compound & case & functional & remark & result \\
\hline
bond scission of adsorbed BHBr2 that gives BHBr* and Br* on molybdenum (110) & - & RPBE//rev-vdW-DF2 & not checked against measurements & reaction energy at infinite separation of the adsorbed species -1.11 eV \\
ZrO2(-111) (monoclinic, hydroxylated, bridging OH at 4.5 nm⁻²) & surface O atom (bonded to 3 Zr, and to Mo of the adsorbate; 1.1 Å below the adsorbate-free surface's top heavy atom) beside the adsorbed product of the step O-H* + MoO2Cl2 → O-MoO2Cl* + HCl, 0.75 nm⁻² coverage & r2SCAN+rVV10 & the product may have lower forms & distance from O to its nearest bonded Zr neighbour 2.21 Å; longest O–Zr bond length 2.24 Å; bond length between surface O and adsorbate Mo 2.14 Å \\